Computed values

Q: What does DFT (r2SCAN) give for the calcium rhodium germanide CaRhGe (#129) (spin-orbit: if heavy)?
A: The logarithmic mean energy of the phonons that couple in r2SCAN, with any correction for spin-orbit coupling is 15.9 meV and the product of λ and the phonons' mean square energy in r2SCAN, with any correction for spin-orbit coupling is 98 meV².

Q: What does DFT (r2SCAN) give for the scandium titanium nitride Sc4TiN5 (#166) (spin-orbit: if heavy)?
A: The logarithmic mean energy of the phonons that couple in r2SCAN, with any correction for spin-orbit coupling is 38.0 meV, the London penetration depth without defects in r2SCAN, with any correction for spin-orbit coupling is 71 nm, the coherence length without defects in r2SCAN, with any correction for spin-orbit coupling is 1740 nm and the product of λ and the phonons' mean square energy in r2SCAN, with any correction for spin-orbit coupling is 766 meV².

Q: What does DFT (r2SCAN) give for intermetallic ZrGa3 (#139) (spin-orbit: if heavy)?
A: The logarithmic mean energy of the phonons that couple in r2SCAN, with any correction for spin-orbit coupling is 14.4 meV and the product of λ and the phonons' mean square energy in r2SCAN, with any correction for spin-orbit coupling is 97 meV².

Task: estimate the DFT (r2SCAN) result for hcp Mg (spin-orbit: if heavy).
Answer: logarithmic mean energy of the phonons that couple in r2SCAN, with any correction for spin-orbit coupling 21.0 meV and product of λ and the phonons' mean square energy in r2SCAN, with any correction for spin-orbit coupling 133 meV²